DFT results

Crystal & Case & Functional & Remark & Result \\
\hline
hydroxylated (101) surface of α-cristobalite SiO2, 4.9 OH nm⁻², all single silanols & reaction O-H* + SiMe2(NMe2)2 → O-SiMe2(NMe2)* + HNMe2 (first ligand exchange), surface cell area 1.63 nm² & rev-vdW-DF2//r2SCAN+rVV10 & not checked against measurements & adsorption energy before reaction (negative if bound) -0.91 eV; reaction energy (from the separated reactants to the separated products) -0.90 eV; reaction energy (from the separated reactants to the separated products, at the best site found) -1.26 eV \\
Ge(100)-(2×1) with OH-Ge-Ge-H dimers, all oriented the same way along the row & reaction O-H* + Hf(NMe2)4 → O-Hf(NMe2)3* + HNMe2 (first ligand exchange), surface cell area 1.28 nm² & HSE06-D3(BJ)//r2SCAN+rVV10 with a ωB97M-V cluster correction & not checked against measurements & adsorption energy before reaction (negative if bound) -1.44 eV; reaction energy (from the separated reactants to the separated products) -1.59 eV; reaction energy (from the separated reactants to the adsorbed products, before desorption) -2.82 eV; desorption energy of the gaseous product 1.23 eV \\